We ran r2SCAN on oxygen at the Σ7 (21-30)[0001] symmetric tilt grain boundary in hcp ruthenium (energetically preferred interstitial position, 0.61 nm² of boundary area per solute atom) (remark: this method missed its lab check) and found that its segregation energy from an interstitial site in bulk Ru (negative if bound) is -2.05 eV.